Compound & Symmetry & Case & Functional & Work function [eV] \\
\hline
BaIr2In5 & Immm & (010) surface, 11.8 Å film & r2SCAN & 3.72 \\